Computed values

crystal, symmetry, system, functional, remark, result
CGe2, "I4/mmm, #139", -, rev-vdW-DF2, doubtful, density of states N(E) averaged over approximately EF ± 0.2 eV 0.410 states/eV per atom
ordered SrHf0.5Zr0.5O3, "P4/mmm, #123", -, LDA, -, E_f -3.63 eV atom⁻¹
MgO4S, "Cmcm, #63", "[010], [100] shear strain component = +3.6%", PBE+D3(BJ), -, electron effective mass m* 0.49 m0
zinc blende GaN, -, -2.4% (001) biaxial strain, Stillinger-Weber (force field), -, energy difference ΔE with respect to the unstrained lattice 13.95 meV per atom; average in-plane stress (tensile positive) -8.311 GPa
CrN2Ta, "P4/mmm, #123", +4.5% (001) biaxial strain, r²SCAN, -, density of states N(E) averaged over approximately EF ± 0.2 eV 0.346 states/eV per atom; average vF 7.158 10⁵ m/s; spin polarisation in the vicinity of the Fermi level 15.74 %; maximum local spin moment 2.858 μ_B
Ge2SnTe3, "P3m1, #156", -, PBEsol, -, unit cell dimension a 4.240 Å; unit-cell edge length c 10.67 Å; ρ 6.466 g/cc; mean nearest-neighbour distance 2.908 Å
AgNi, P3m1, -, vdW-DF-cx, -, density of states N(E) averaged over approximately EF ± 0.2 eV 1.155 states/eV per atom; average vF 2.449 10⁵ m/s; spin polarisation in the vicinity of the Fermi level -66.48 %; maximum local spin moment 0.531 μ_B
C2Ge2TaZr3, "Cmm2, #35", -, TPSS, -, density of states N(E) averaged over approximately EF ± 0.2 eV 0.512 states/eV per atom